Simulation summary

We ran GLLB-SC on C2H6Hg (P2_1/c) (keeping the C2H6Zn lattice) and found that its CBM effective mass is 1.17 mₑ. We ran SCAN on SeO2 (P2_12_12_1) (shear strain of +3.6% between the [100] and [001] directions) and found that its CBM effective mass is 1.23 mₑ. When InGa2Al2P5 (C222_1) is calculated with PBEsol (remark: doubtful: it relaxed to a cell whose proportions differ from the given one's by over 8%), the CBM effective mass is 0.35 mₑ. When CI2Se4 (Pna2_1) (pressure: 6 GPa) is calculated with HSE06+D3, the CBM effective mass is 0.33 mₑ.